Simulation summary

Within harmonic transition-state theory on r2SCAN+rVV10//rev-vdW-DF2, SiFI* → SiI* + F* on the Si/Ti-terminated C54-TiSi₂(131) surface (lattice parameters a < b < c) (remark: the same calculation in rev-vdW-DF2 missed its lab check on barriers; the surface itself rearranges) is found to have a log10 of the site-normalized backward rate constant in s⁻¹ at unit coverages, 300 °C of 11.6. fcc rhodium (111) surface with one adsorbed nitrogen atom per cell (100 Å² surface cell) was studied in LAK + Boltzmann transport (remark: the same calculation in r2SCAN missed its lab check), where its degree of diffuse electron scattering, 1 - p (0 when purely specular) equals 0.818, its thickness-normalised excess resistivity Δρ·d for one surface of a thick film equals 4.23 μΩ cm nm, its diffuse scattering cross-section per defect, σ_diff equals 16.3 Å² and its surface-defect resistivity increase times thickness, referred to the clean surface, per 1 nm⁻² of defects equals 0.85 μΩ cm nm. The reaction 1/2 Cl2(g) → Cl(surface) on Si(111) bearing one Cl per top Si atom, following adsorption of 10.4 Cl per nm² (1.15 nm² cell) was studied in rev-vdW-DF2//r2SCAN+rVV10 (remark: r2SCAN+rVV10 missed its lab check on metals; a rebuilt layer, which a real surface needn't reach), where its mean energy of reaction for building up this coverage from zero equals -1.37 eV and its coverage-averaged reaction energy, 6.9 nm⁻² → this coverage equals -1.81 eV. Within RPBE//r2SCAN+rVV10, the ligand transfer O* + MoF6 → O-MoF5* + F*, which hands F to a top Al atom (originally bonded to 3 O) on clean α-Al₂O₃(0001) (1.37 nm² cell) (remark: not checked against measurements; other bonds change too) is found to have an activation energy of the reverse reaction of 1.58 eV.